Compound	Symmetry	Case	Method	Mean E<sub>surf</sub> [J m⁻²]	Azimuthally averaged mean surface stress (tensile > 0) [N/m]
(100)-oriented B<sub>2</sub>C<sub>2</sub>La surface	#127	La-terminated, with B beneath and, on the other side, B-terminated, with C beneath	r²SCAN	2.14	0.1
(001)-oriented Magnéli phase O<sub>9</sub>V<sub>5</sub> surface	-	O-terminated, with O and 2 V beneath and, on the other side, O-terminated, with V<sub>2</sub>O beneath	r²SCAN	1.28	-0.1
(10-10)-oriented intermetallic ThNiIn surface	#189	In-terminated, with Ni beneath and, on the other side, ThNiIn-terminated, with In beneath	r²SCAN	1.39	1.6
CuHg<sub>2</sub>GaS<sub>4</sub> (copper mercury gallium sulfide)	#82	(101) facet, terminated by a half layer of S, with Hg, S and Ga beneath and, on the other side, terminated by a half layer of S, with Hg, S and Cu beneath	r²SCAN	0.54	-0.1
Pd<sub>6</sub>Te (palladium telluride)	#166	(10-11) facet, Te-terminated, with Pd beneath and, on the other side, Pd-terminated, with Pd, Pd and Pd beneath	r²SCAN	1.31	1.5
(110)-oriented ordered In<sub>0.125</sub>Ga<sub>0.875</sub>N surface	#8	InGa-terminated, with 2 N beneath and, on the other side, terminated by 2 Ga, with N beneath	r²SCAN	2.47	0.1
V<sub>2</sub>P (vanadium phosphide)	#62	(100) facet, V-terminated, with V beneath and, on the other side, V-terminated, with 2 P beneath	r²SCAN	2.61	2.0
(111)-oriented L21 AlCu<sub>2</sub>Hf surface	-	Hf-terminated, with Cu beneath and, on the other side, Cu-terminated, with Al beneath	r²SCAN	2.03	2.9
(110)-oriented intermetallic Fe<sub>8</sub>Pt surface	#139	terminated by 3 Fe, with 3 Fe beneath and, on the other side, Fe<sub>2</sub>Pt-terminated, with 3 Fe beneath	r²SCAN	2.30	1.9
Hf2NiRuSb2	I-42d	(001) surface, ending in Ru (out of NiRu) over Hf2Sb2 and, on the other side, ending in Ni (out of NiRu) over Hf2Sb2	r²SCAN	1.90	1.2
(101)-oriented intermetallic YSc surface	#51	Y-terminated, with Y beneath and, on the other side, Sc-terminated, with Sc beneath	r²SCAN	1.22	0.7
(110)-oriented intermetallic Ti<sub>3</sub>WIr<sub>2</sub> surface	#65	Ti-terminated, with W beneath and, on the other side, Ir-terminated, with Ti and Ir beneath	r²SCAN	2.93	2.8